{"formula": "CrB-type scandium monosilicide", "xc": "DFT-r2SCAN", "bulk modulus K [GPa]": 107}